According to r2SCAN, a Si vacancy near the interface of coherently strained Si0.75Ge0.25 on a Si(001) substrate (7.6 Å into the Si0.75Ge0.25 from interface 1, at a site bonded to 1 Ge + 3 Si) (remark: one site in one model; shallow levels aren't counted) has a charge state with minimum formation energy at the Si0.75Ge0.25 VBM of 0.00 e and a charge state with the lowest formation energy for EF at the CBM of Si0.75Ge0.25 of -2 e.
At the TASK level, interstitial H near the interface of SiO2 on Si0.75Ge0.25(110) strained to Si (0.1 Å into the Si0.75Ge0.25 from interface 2, bonded to 1 O at charge +1, bonded to 1 Si at charge -1) (remark: one site in one model; shallow levels aren't counted; its depth differs with its charge) shows a charge state with minimum formation energy at the Si0.75Ge0.25 VBM of 1 e and a charge state with the lowest formation energy for EF at the CBM of Si0.75Ge0.25 of -1 e.
At the TASK level, interstitial hydrogen near the interface of a HfO2/SiO2 stack on Si0.75Ge0.25(001) strained to the Si lattice (0.6 Å into the amorphous SiO2 from interface 4, the lower (001) face of Si0.75Ge0.25 against SiO2, bonded to 2 Si at charge +1, bonded to 1 Si at charge -1) (remark: one site in one model; shallow levels aren't counted; a lower state of another sort isn't counted; its depth differs with its charge) shows a charge state with minimum formation energy at the Si0.75Ge0.25 VBM of 0.00 e and a charge state with the lowest formation energy for EF at the CBM of Si0.75Ge0.25 of -1 e.